- Si: silicon with 1 C, 1 F and 1 H added, and 2 Si removed, structure bf28ef: PBEsol energy relative to the starting structure -0.79 eV
- HfO2: monoclinic HfO2 with 1 C, 1 F and 3 H added, and 1 O removed, structure aae56d: PBEsol energy relative to the starting structure -2.51 eV